DFT results

Te2O3F2 [P-1, triclinic], two-dimensional crystal, 2-layer stack
functional: rVV10
cleaving energy: 0.66 J m-2

SbSeCl [R-3m, rhombohedral], two-dimensional crystal, 3-layer stack
functional: r2SCAN+D4
cleaving energy: 0.21 J m-2

AsP [R-3m, rhombohedral], two-dimensional crystal, 3-layer stack
functional: BEEF-vdW
cleaving energy: 0.20 J m-2

ZrS2Br2 [C2/m, monoclinic], two-dimensional crystal, 3-layer stack
functional: HSE06+D3
cleaving energy: 0.17 J m-2

ruthenium selenide RuSe2 [C2/m, monoclinic], two-dimensional crystal, 3-layer stack
functional: rVV10
cleaving energy: 0.53 J m-2

SbSe2 [P-3m1, trigonal], two-dimensional crystal, 1-layer slab
functional: vdW-DF2
cleaving energy: 0.31 J m-2

ordered PtS1.5Se0.5 [P2/m, monoclinic], two-dimensional crystal, 2-layer stack
functional: r2SCAN+D3(BJ)
cleaving energy: 0.44 J m-2

HfTeSe4 [C2/m, monoclinic], two-dimensional crystal, 3-layer stack
functional: HSE06+D3
cleaving energy: 0.24 J m-2

strontium iodide SrI2 [R-3m, rhombohedral], two-dimensional crystal, 3-layer stack
functional: r2SCAN+D3(BJ)
cleaving energy: 0.15 J m-2

ScOCl [Pmmn, orthorhombic], two-dimensional crystal, 3-layer stack
functional: HSE06+D3
cleaving energy: 0.16 J m-2

Cu2ZrS3 [P21/m], sheet, 3 layers
functional: HSE06+D3
cleaving energy: 0.34 J m-2

TeP2O6F2 [P-3, trigonal], two-dimensional crystal, 1-layer slab
functional: rev-vdW-DF2
cleaving energy: 0.16 J m-2